First-principles data

At the rev-vdW-DF2 level, the CH2NH2* fragmentation step giving CH2* + NH2* on an Ru(0001) slab shows a C-N distance in the transition state (breaking bond) of 2.03 Å, a magnitude of the transition state's imaginary frequency (rigid slab) of 428 cm-1, a net Bader charge on the adsorbate in the transition state of -0.44 e and a zero-point correction to the forward barrier of -0.18 eV.